* ferroelectric LiTaO3 [R3c], N on O's site: DD-RSH-CAM (remark: this method missed its lab check) transition level ε(+4/-1) measured from the VBM 3.09 eV, transition level ε(+4/-1) measured down from the CBM 3.53 eV
* dried non-crystalline SiO2 with strained, surface-exposed Si and free OH at an areal density of 1.4 nm⁻², surface Si atom (bonded to 4 O, and to N of the adsorbate; 1.5 Å below the adsorbate-free surface's top heavy atom) beside intact adsorbed N2H4, adsorbate coverage of 0.69 per nm²: PBEsol ΔSCF on r2SCAN+rVV10 geometries (remark: its lab check passed, but had no case like this; one small patch, and a learned potential made the glass; the surface is metastable, as it has a lower form) BE(Si 2p3/2) relative to E_vac of the surface prior to adsorption (single-line experimental calibration) 109.02 eV, XPS chemical shift of Si 2p3/2 from the substrate component 0.45 eV
* dissociative attachment process e + OsO3F2 → O⁻ + OsO2F2 in the gas phase: B2GP-PLYP-D3(BJ)//ωB97X-D3(BJ) (remark: not checked against measurements) thermodynamic energy threshold E_thr at 0 K 2.60 eV
* clean (10-10) surface of AlN, C atom (in CH3; bonded to 3 H, and to Al of the surface) of reacted SiHMe3 (split into C2H7Si (on Al and N) and CH3 (on Al)), adsorbate coverage of 1.08 per nm²: r2SCAN ΔSCF on r2SCAN+rVV10 geometries (remark: its lab check passed, but had no case like this; other products may be lower) BE(C 1s) relative to E_vac of the surface prior to adsorption (single-line experimental calibration) 287.97 eV